Computed values

We ran HSE06 ΔSCF on a Ga atom (bonded to 1 F at 1.92 Å and 3 As at 2.43 to 2.57 Å; bonded to the added F; 1.4 Å into the In0.5Ga0.5As from the interface) at an As dangling bond (backed by two Ga and one In) with added F (charge -2; 1.7 Å into the In0.5Ga0.5As from the interface) in a stack of Al2O3 on (110) In0.5Ga0.5As (remark: atoms' shifts narrowly missed their lab check; one small model of the interface; the alloy is an ordered stand-in; the passivant doesn't stay bonded at the defect; the defect has rebonded away from its first site) and found that its Ga 2p core-level shift (CLS) from the mean binding energy inside the In0.5Ga0.5As in the absence of the defect is -0.42 eV.
When Mg on Al's site next to Si on Al's site in α-Al2O3 (R-3c) (charge +1, spin 1/2, about C1 symmetry, nucleus: Mg with 6 O at 1.93 to 2.33 Å, part of the defect, 2.33 Å from the atom with the most spin) is calculated with DD-PBE0 on HSE06 geometries, the ²⁵Mg NQCC is 10.1 MHz and the atomic spin population (Voronoi partitioning) is 0.004 electrons.
When C_O+H near the a-SiO2/a-InGaZnO4 interface (model 2) (within non-crystalline InGaZnO4, 3.4 Å from interface no. 2) is calculated with HSE06 hybrid DFT (remark: one site in one model; the passivant doesn't stay bonded at the defect; its depth differs with its charge), the spin-only total magnetic moment of the supercell, charge state +5 is 0.00 μ_B.
When bilayer of CdI2-type ZnBr2 on PtSe2 in parallel AbC AbC stacking (sites lettered from the bottom) (sites labeled bottom to top, uppercase for anions and lowercase for cations, strained to the same lattice parameter) is calculated with HSE06 on r2SCAN+rVV10 geometries (remark: not checked against measurements), the VBM at Γ relative to the vacuum level above is -5.950 eV, the layer-resolved VBM weight (layer 1, numbered bottom to top) is 100 %, the layer-resolved VBM weight (layer 2, numbered bottom to top) is 0.00 %, the CB minimum w.r.t. the vacuum above the top surface (k at 0.44 of Γ→M) is -3.991 eV, the fraction of the CBM state localized on layer 1 from the bottom is 98 % and the fraction of the CBM state localized on layer 2 from the bottom is 2 %.
When a Si dangling bond (backed by two Si and one O) near the interface of La-doped HfO2/SiO2 on Si(001) (0.5 Å into the Si from interface 1, the upper (001) face of Si against SiO2, total charge 0, reaction: Si• + H2 → Si-H + H) is calculated with HISS (remark: one path at one site in one model; may include a change elsewhere in the stack; the same calculation in HSE06 missed its lab check), the reaction energy from isolated reactants to isolated products is 0.82 eV.
When rhodium replacing one host atom in the outermost plane of the tungsten (100) surface is calculated with BEEF-vdW on rescaled rev-vdW-DF2 geometries (remark: the same calculation in rev-vdW-DF2 missed its lab check on pure metals; a whole plane shifted sideways, so it may depend on the slab's size), the substitution energy of Rh for W relative to bulk Rh and bulk W is -1.28 eV and the E_seg (vs. equivalent site 4.6 Å deep, negative when this site is preferred) is -2.01 eV.
When RuCp2 adsorbed on bare Co(0001) (coverage 1.19 per nm², intact) is calculated with rev-vdW-DF2 (remark: the same calculation in r2SCAN+rVV10 missed its lab check; partly dissociated, with a bond stretched by over 18%; at best metastable, as a reacted form is lower in r2SCAN+rVV10), the binding energy to the surface (negative if bound) is -1.19 eV.
When gaseous Ge(hmds) (name: (bis(trimethylsilyl)amido)germanium) is calculated with binary-encounter-Bethe (BEB) theory on G0W0 levels//ωB97X-D3(BJ) (remark: not checked against measurements), the total electron-impact ionization cross section at 8 eV is 0.538 Å², the total electron-impact ionization cross section at 10 eV is 1.19 Å², the total electron-impact ionization cross section at 12 eV is 2.59 Å², the total electron-impact ionization cross section at 15 eV is 6.25 Å², the total electron-impact ionization cross section at 20 eV is 14.2 Å² and the total electron-impact ionization cross section at 30 eV is 24.5 Å².
We ran PBEsol on r2SCAN geometries on rhodium diffusion by exchange with a vacancy in WSi2 (I4/mmm, tetragonal) (substituting for W, as a complex with a vacant W site) (remark: not checked against measurements; may not be converged with the cell's size) and found that its vacancy–solute binding energy, positive for attraction is 0.26 eV.
When the copper interstitial in Pd2Si (P-62m, hexagonal) is calculated with RPBE on r2SCAN geometries (remark: not checked against measurements), the E_sol(Cu) vs. bulk Cu is 0.27 eV.
When the surface step Hf(NH)F2* + H* → Hf(NH)F* + HF* on the Hf/N-terminated (100) face of HfN is calculated with optB88-vdW//rev-vdW-DF2 (remark: the same calculation in rev-vdW-DF2 missed its lab check; freeing the products takes more than this barrier; a lower minimum lies just before the saddle; a reactant or product has no intact minimum), the Ea relative to separately adsorbed reactants is 2.85 eV.
We ran harmonic transition-state theory on rev-vdW-DF2 on I elimination from adsorbed SiI3N(CH3)2 to adsorbed SiI2N(CH3)2 on Si-terminated ZrSi2(021) (lattice axes c < a < b) (remark: this method missed its lab check on barriers) and found that its decadic logarithm of the forward rate coefficient in s⁻¹ at 200 °C is 12.1, its decadic logarithm of the forward rate coefficient in s⁻¹ at 300 °C is 12.1, its decadic logarithm of the forward rate coefficient in s⁻¹ at 400 °C is 12.2, its log10(k_rev/s⁻¹) at 300 °C, per site at unit coverages is -2.5 and its log10 of the reactive uptake coefficient per gas-surface collision at T = 300 °C is 0.0.
We ran HSE06 on r2SCAN geometries on a Zn atom (bonded to 4 O; 3.20 Å from the defect) at an O vacancy holding one H (charge +1; as H on metal; the missing O was bonded to 2 Ga and 1 Zn; nearest metals Ga at 1.7 Å, Zn at 2.2 Å, Ga at 2.9 Å, Ga at 3.0 Å and Zn at 3.3 Å) in amorphous InGaZnO_x (In/Ga/Zn molar ratio 1/2/1) (remark: such values missed their lab check; a learned potential made the glass; includes a lasting rearrangement of the glass) and found that its ⁶⁷Zn quadrupole coupling constant (C_Q) is -30.4 MHz.
We ran HSE06-D3(BJ)//r2SCAN+rVV10 on the reaction O-H* + SiCl4 → O-SiCl3* + HCl (first ligand exchange) on hydroxylated monoclinic HfO2(-111) surface bearing 2.3 terminal OH, 2.3 bridging OH and 2.3 H2O per nm² (1.31 nm² surface cell) (remark: r2SCAN+rVV10 missed its lab check on barriers; a higher saddle may lie on the way; other bonds change too; the saddle covers only part of the step) and found that its activation energy Ea measured from the adsorbed state is 0.81 eV, its ETS relative to the separated reactants is -0.31 eV and its effective activation barrier E_eff (maximum height of any state above any preceding state, desorption included) is 1.63 eV.
When a ferroelectric Pca2_1 HfO2(001) film sandwiched between Ag(111) electrodes under short-circuit conditions (film: 8 cation layers, single domain, electrodes: FCC Ag strained to film, interfaces: abrupt, polarization reference: cubic fluorite) is calculated with TASK on r2SCAN+rVV10 geometries (remark: the same calculation in r2SCAN+rVV10 missed its lab check; includes any change in the interface's bonding), the n-type SBH difference between polarization states (away from minus toward the electrode) is 0.05 eV.
We ran rev-vdW-DF2 on the reaction Hf(N(CH3)2)3Cp(g) + SiH3CH3(g) → HfSi(s) + 9/2 C2H4(g) + 3 HCN(g) + 4 H2(g) (remark: this method missed its lab check, putting depositions too far uphill) and found that its electronic contribution to the reaction energy is 9.06 eV, its reaction free energy ΔG(T = 200 °C, pi = 1 bar for each gas) is 1.52 eV, its reaction free energy ΔG(T = 300 °C, pi = 1 bar for each gas) is 0.17 eV and its reaction free energy ΔG(T = 400 °C, pi = 1 bar for each gas) is -1.18 eV.
When the aqueous oxidation of the Ge-H bond of GeH2(SiH3)-H (a SiGe cluster model) by H2O2 with F⁻ (extra explicit H2O: 3, etchant: 1 M and preassociated, oxidation: single-step) is calculated with r2SCAN-D4/SMD//B3LYP-D4 (remark: this method missed its lab check), the Gibbs energy change ΔG for forming the prereaction complex from the separated reactants at 25 °C is 25.9 kJ/mol, the TS free energy vs. isolated reactants (Ge-O and H-O made, Ge-H and O-O broken, with H transfer) at 25 °C is 93.9 kJ/mol and the relative Gibbs energy of the post-reaction complex (25 °C, separated reactants as zero) is -340.3 kJ/mol.
When a single cobalt adatom at an A-type step, with its square microfacet, on Rh(111) is calculated with DFT (PBEsol) (remark: the same calculation in r2SCAN+rVV10 missed its lab check on metal adatoms), the E_ads(step foot) relative to the gas-phase atom (negative = exothermic) is -5.456 eV.
When the gas-phase dissociative ionization e⁻ + Si(OMe)3(acac) → Si(OMe)2(acac) + OCH3⁺ (rearranged) + 2 e⁻ (acac: acetylacetonato) is calculated with r2SCAN-D4//ωB97X-D3(BJ) (remark: not checked against measurements), the thermochemical threshold at 0 K is 10.21 eV.
When Ru2 supported on trimethylsilylated α-cristobalite SiO2(101) with OSiMe3 and OH surface densities of 2.4 and 2.4 nm⁻², respectively (most stable horizontal arrangement) is calculated with r2SCAN+rVV10 (remark: may include a change of the surface itself; an atom lies within the surface; the flat form isn't level), the minimum Ru-Ru interatomic distance in the cluster is 2.17 angstrom, the distance to the nearest surface H atom is 1.86 angstrom, the sum of the Bader charges of the cluster atoms is 0.15 e, the Σm_Hirshfeld over the cluster atoms (spin only) is 3.9 μ_B and the cluster–substrate binding energy excluding the relaxation of the detached cluster (positive = bound) is 1.26 eV.
We ran ωB97X-D3(BJ) on gaseous IrH(CH2CHCH2)(CH3O)(CO)3 and found that its dipole moment is 2.33 D.
We ran HSE06 ΔSCF on an O atom (bonded to 1 C at 1.47 Å and 1 Si at 1.65 Å with an angle of 128°; 5.0 Å from the defect's centre; 1.2 Å into the amorphous SiO2 from the interface) at an O vacancy (charge 0; 0.3 Å into the amorphous SiO2 from the interface) in a stack of SiO2/4H-SiC(1-100) (remark: atoms' shifts narrowly missed their lab check; one small model of the interface) and found that its O 1s binding energy shift relative to the average inside the defect-free amorphous SiO2 is -0.29 eV.
We ran LAK on r2SCAN geometries on an In atom (neighbours O at 2.08, 2.10, 2.15, 2.23, 2.25 and 2.43 Å; nearest metal Zn at 2.83 Å; 2.58 Å from the defect) at interstitial H (charge +1; as a hydroxyl; nearest metals In at 2.6 Å, Ga at 2.6 Å, In at 2.7 Å, In at 3.1 Å and In at 3.2 Å) in amorphous InGaZnO_x (In/Ga/Zn molar ratio 2/1/3) (remark: such values missed their lab check, which had only other elements; a learned potential made the glass; includes a lasting rearrangement of the glass) and found that its ¹¹⁵In quadrupole coupling C_Q (eQV_zz/h) is 251 MHz and its electric-field-gradient (EFG) asymmetry η is 0.59.
We ran HSE06 hybrid DFT on the germanium–carbon complex (Ge_Ga–C_O) in β-Ga2O3 (charge 0, spin 1/2, on the Ga site with 4 O at a mean 1.84 Å and the O site with 3 Ga at a mean 1.87 Å, about C1 symmetry, nucleus: Ga with 3 O at 1.85 to 1.90 Å and 1 C at 1.89 Å, 1.89 Å from the atom with the most spin) and found that its nuclear quadrupole coupling constant (NQCC) of gallium-69 is -38.2 MHz, its EFG asymmetry (Vxx − Vyy)/Vzz is 0.46, its atomic spin population (Voronoi partitioning) is 0.009 electrons, its site-projected net spin of s character (PAW sphere) is -0.009 electrons, its p contribution to the site's PAW-sphere spin magnetisation is -0.004 electrons and its integrated d spin density inside the atomic PAW sphere is 0.013 electrons.
When the gas-phase reaction Ta(CH3O)2(CH3)Cl2 + CH3OH → Ta(CH3O)3Cl2 + CH4 is calculated with ωB97X-D3(BJ), the Ta–C interatomic distance for the bond that reacts in the first reactant is 2.13 angstrom, the MBO(Ta–C) for the reacting bond in the first reactant is 1.10, the net charge on the Ta atom in reactant 1 by Hirshfeld partitioning is 0.71 e, the H–O interatomic distance for the bond undergoing reaction in the second reactant is 0.96 angstrom and the Mayer bond order (MBO) of the reactive H–O bond in the second reactant is 0.98.
When the gas-phase ion-pair formation e⁻ + Mo(acac)3 → Mo(acac)2⁺ + acac⁻ + e⁻ (acac: acetylacetonato) is calculated with B2GP-PLYP-D3(BJ)//ωB97X-D3(BJ) (remark: not checked against measurements), the thermochemical threshold at 0 K is 7.31 eV.
When an O atom (bonded to 3 In; 3.79 Å from the defect) at an O vacancy holding one H (charge -1; as H on metal; the missing O was bonded to 3 In; nearest metals In at 1.7 Å, In at 1.9 Å, In at 2.3 Å, Zn at 3.0 Å and In at 3.8 Å) in amorphous In-Zn mixed oxide with a molar In-to-Zn ratio of 5:1 is calculated with HSE06 on r2SCAN geometries (remark: such values missed their lab check; a learned potential made the glass; it may ionize in a larger cell; metals trap two of the electrons, and in HSE06 such forms are almost never as stable as charge +1), the electric quadrupole coupling constant C_Q of the O-17 nucleus is 4.65 MHz.
When the carbon–sulfur complex (C_i–S_C) in 4H-SiC (at a hexagonal (h) C lattice site, total spin moment 1 μB in the +1 charge state and 0 μB in the 0 charge state, a metastable rather than ground state in the +1 charge state) is calculated with HSE06 hybrid DFT (remark: it has rearranged away from the named sites), the (+/0) CTL above the VBM is 0.65 eV and the (+/0) CTL below the CBM is 2.49 eV.
We ran r2SCAN meta-GGA on a Ga atom (bonded to 4 O; 3.65 Å from the defect) at an O vacancy holding one H (charge -1; as H on metal; the missing O was bonded to 1 In, 1 Ga and 2 Zn; nearest metals In at 1.6 Å, Ga at 1.6 Å, Zn at 2.5 Å, Ga at 2.9 Å and Zn at 2.9 Å) in amorphous In-Ga-Zn oxide (In:Ga:Zn = 1:1:2) (remark: not checked against measurements; a learned potential made the glass; metals trap two of the electrons, and in HSE06 such forms are almost never as stable as charge +1; without the cell's charged background, about 0.2 eV higher per unit of positive charge; with the core hole its sign may differ) and found that its initial-state ΔBE(Ga 1s) vs. the Ga mean in the defect-free film is -0.32 eV and its initial-state chemical shift of the Ga 1s XPS binding energy from the same atom's defect-free value is 0.15 eV.
When an iron-on-boron substitution in Al7BN8 (Cm, monoclinic) (alloy with an ordered atomic arrangement) is calculated with HSE06 hybrid DFT (remark: this method missed its lab check on levels), the zero-phonon line (ZPL) for hole capture at q = -1 is 2.79 eV, the Franck–Condon shift for hole capture at charge -1 is 0.73 eV, the ⟨ħω⟩ (h⁺ capture, initial q = -1) is 84 meV, the lower limit on the Huang–Rhys factor for hole capture by a center of charge -1 is 8.7, the classical hole capture barrier (q = -1) is 1.44 eV and the PL peak position for radiative hole capture by the -1 charge state is 2.06 eV.
When an O atom (neighbours Zn at 2.06 Å (which has 4 O), In at 2.12 Å (5 O), In at 2.17 Å (6 O), In at 2.37 Å (6 O)) in amorphous In-Zn mixed oxide with a molar In-to-Zn ratio of 2:1 (sample 6, generated by quenching, no defect introduced) is calculated with LAK ΔSCF on r2SCAN geometries (remark: not checked against measurements; a learned potential made the glass), the O 1s core-level binding energy shift relative to the O average in the defect-free film is -0.42 eV.
We ran HSE06 hybrid DFT on the lithium–aluminum complex (Li_Ga–Al_Ga) in GaN (charge 0, spin 1, about C1 symmetry, nucleus: Ga with 4 N at 1.92 to 1.96 Å, 1.96 Å from the atom with the most spin) and found that its nuclear quadrupole coupling constant (NQCC) of gallium-69 is 15.9 MHz, its EFG asymmetry (Vxx − Vyy)/Vzz is 0.39, its atomic spin population (Voronoi partitioning) is -0.005 electrons, its site-projected net spin of s character (PAW sphere) is -0.005 electrons, its p contribution to the site's PAW-sphere spin magnetisation is -0.010 electrons and its integrated d spin density inside the atomic PAW sphere is 0.010 electrons.